formula & space group & method & result & observed \\
\hline
Fr2KC2O6 & C2/m, no. 12 & r2SCAN meta-GGA & CIELAB lightness L* 22; colour parameter a* 8; colour coordinate b* -8; C* value in CIELAB color space 11 & - \\
lithium ytterbium aluminum chloride (LiYbAlCl6) & P-31c, no. 163 & r2SCAN meta-GGA & conduction-band effective mass 1.20 m_e & - \\
LiNa2AsS4 & I-42m, no. 121 & r²SCAN shifted to the HSE06 gap & real part of the refractive index at 589 nm with the electric field perpendicular to c 2.23; index of refraction for c-polarized light (589 nm) 2.33 & - \\
SnH2F2 & P2_1, no. 4 & r²SCAN+rVV10 & Sn 5s electron count per atom (filled states) 1.7; barycentre of the filled part of the Sn 5s band referenced to the valence band edge Ev -3.14 eV; Sn 5p electron count per atom (filled states) 0.9; barycentre of the filled part of the Sn 5p band referenced to the valence band edge Ev -3.10 eV; H 1s electron count per atom (filled states) 1.0; barycentre of the filled part of the H 1s band referenced to the valence band edge Ev -4.81 eV & - \\
AgLuP2S6 & P-31c, no. 163 & r²SCAN+rVV10 & E(VB) − E(VB−1) 0.00 eV & - \\
Ba2FeCmO6 & Fm-3m, no. 225 & r²SCAN+U & unscreened free-carrier plasma energy ħω_p 2.22 eV; lowest plasmon energy ħω_pl 1.01 eV; width of the transparency window above the plasmon 0.00 eV; Q_LSP (−ε′/ε″) at 633 nm 0.19; percentage of solar radiation absorbed by an opaque slab 67 %; luminous transmittance T_lum for a 10 nm thin film 82 % & - \\
CuF2 & P42/mnm & r²SCAN+U & formation energy -1.87 eV per atom & CuF2 (P21/c): formation enthalpy -128.8 kcal/mol (single crystal, 298.15 K, fluorine combustion calorimetry) \\
Ba3RhC3N3 & P6_3/m, no. 176 & r2SCAN meta-GGA & modulus of rigidity (G) 21.8 GPa; Young's modulus E 57.5 GPa; negative ratio of transverse to axial strain 0.32; theoretical density 4.55 g/cc; hydrostatic bulk modulus 52.4 GPa; universal elastic anisotropy index 0.90 & - \\
HfZr2 & Cmcm & r2SCAN meta-GGA & Hf 5d projected DOS at the Fermi level (states/eV per Hf atom) 0.52; Zr 4d projected DOS at the Fermi level (states/eV per Zr atom) 0.65 & - \\
strontium manganese nitride (Sr8Mn3N9) & P2_1/c, no. 14 & r2SCAN meta-GGA & me*[010] 1.3 m_e & - \\
Zr-Pt-Sn compound ZrPt12Sn3 & P4/mmm, no. 123 & r2SCAN meta-GGA & formation energy -0.58 eV per atom & - \\
RbLaSe2 & R-3m & r²SCAN+rVV10 & ratio of bulk to shear moduli (K/G) 1.71; longitudinal elastic wave velocity (vl) 3.71 km s⁻¹; transverse sound velocity 2.12 km s⁻¹; vm 2.36 km s⁻¹; Debye temp. 218 K; amorphous limit of the lattice thermal conductivity 0.42 W/m·K & - \\
rubidium thallium bismuth bromide (RbTl2BiBr6) & R3, no. 146 & r²SCAN+rVV10 & formation energy relative to the convex hull 61 meV/atom; cohesive energy 2.78 eV per atom; theoretical density 5.09 g/cc; ΔHf (incl. SOC) -1.011 eV per atom & - \\
sodium copper chloride (Na3CuCl6) & R-3m, no. 166 & r²SCAN+rVV10 & conduction-band effective mass 0.90 m_e & - \\
DyHBr2 & R3m, no. 160 & r²SCAN+rVV10 shifted to the HSE06 gap & n∞ 2.09; electronic dielectric constant 4.37; refractive index at 589 nm 2.15; Δn (long-wavelength limit) 0.073; Δn at 589 nm 0.087; Abbe no. 25 & - \\
KC6OF5·2H2O & C2/c & r²SCAN+rVV10 & average QTAIM charge of K 0.90 e; average QTAIM charge of H 0.62 e; average QTAIM charge of C 0.63 e; average QTAIM charge of O -1.26 e; average QTAIM charge of F -0.67 e & - \\